Calculated properties

* melt-quenched amorphous InGaZnO4 (quench rate 270 K/ps), O atom (bonded to 2 In and 1 Zn at 2.01 to 2.05 Å), quenched, defect-free, sample ID 5: r²SCAN with semicore states (remark: such values missed their lab check; a learned potential made the glass; the sign means little, as η is near 1) nuclear quadrupole coupling constant C_Q of ¹⁷O -4.09 MHz
* amorphous SiO2 with 4.1 OH per nm², reaction O-H* + Ru(dmpd)2 → O-Ru(dmpd)* + Hdmpd (Ru(dmpd)2 = bis(2,4-dimethylpentadienyl)ruthenium) at a full inhibitor layer of acetic acid (bound by AcOH + OH* → C2H3O2* + H2O; 3.4 per nm²), less one molecule per cell,, 1.45 nm² cell: ωB97M-V//r²SCAN+rVV10 (remark: not checked against measurements; a lower path may exist; a spectator ligand has slipped on or left its metal; an unconfirmed saddle; one patch of a glass that a learned potential made; the slab has a lower form) transition-state energy relative to the separated reactants 1.44 eV, activation energy E_a referenced to the adsorbed state 2.29 eV, transition-state destabilization by the inhibitor (positive if raised), inhibited minus uninhibited surface at their respective best sites 1.30 eV